Computed values

With transition-state theory on optB88-vdW//r2SCAN+rVV10, we obtain for methoxo(methyl)bis(methylcyclopentadienyl)hafnium adsorbed on a full inhibitor layer of (dimethylamino)trimethylsilane (bound by SiMe3(NMe2) → SiC5H14N* + ½ H2; 1.9 per nm²), less one molecule per cell, on clean ruthenium (0001) surface (1.57 nm² of surface per supercell) (remark: not checked against measurements; with estimated vibrations) an activation energy of non-dissociative desorption at 250 °C (Arrhenius) of 1.46 eV, a lg(k<sub>des</sub>/s⁻¹), molecular desorption, T = 150 °C of 4.0, a lg(k<sub>des</sub>/s⁻¹), molecular desorption, T = 250 °C of 7.3 and a lg(k<sub>des</sub>/s⁻¹), molecular desorption, T = 350 °C of 9.6.

Calculations on the fcc Cu(111) / Zr-terminated CuAl2-type Zr2Si(110) junction (stacking from bottom to top, 13:3 coincidence cell, strain ≤ 1.4%, close-packed rows rotated by 11° from one crystal to the next) with DFT-r2SCAN (remark: an idealized interface) yield a d<sub>⊥</sub> between lower Cu and upper Zr<sub>2</sub>Si of 0.60 Å, a minimum Cu–Si distance across the lower Cu/upper Zr<sub>2</sub>Si interface of 2.33 Å and a minimum Cu–Zr distance across the lower Cu/upper Zr<sub>2</sub>Si interface of 2.67 Å.

With DD-r2SCAN, we obtain for the H<sub>i</sub>-N<sub>O</sub> associate in monoclinic InGaZnO<sub>4</sub> (space group P2/m) (ordered cations, ground-state configuration in each charge state) (remark: not checked against measurements) a defect relaxation volume for q = 0 of 4.5 Å^3, a dE_f/dε for biaxial strain in the (001) plane, tension positive, q = 0 of -2 meV/% and a strain derivative of the defect formation energy under uniaxial tension along [100], charge state 0 of 0 meV/%.

Calculations on the aqueous cleavage of the As-O bond of As(OH)2-OAs(OH)2 (a cluster model of the native oxide of a III-V compound of As) by H2O2 (keeping its O-O bond) (direct mechanism with no adduct intermediate, 3 additional explicit waters, etchant concentration 1 mol/L) with ωB97M-V/SMD//B3LYP-D4 (remark: this method missed its lab check; a lower path may exist) yield a Gibbs free energy of activation ΔG‡ at 25 °C for the greatest climb from the reactants or any previously reached minimum of 88.5 kJ mol⁻¹, a per-bond log10 TST rate (rate in s⁻¹) for 1 M etchant at T = 25 °C of -2.7 and a dilute-limit log k at 25 °C (k = second-order Eyring rate constant per bond in M⁻¹ s⁻¹) of -2.7.